Calculated properties

crystal; space group; functional; maximum ρλ over the transport axes [×10⁻¹⁶ Ω m²]
Sc3RhInGa2Ge2; Amm2, no. 38; r2SCAN; 33.8